Crystal	Functional	Specific surface energy [J/m^2]
triclinic Al₁₁Mn₄ (010)	DFT-r2SCAN	1.36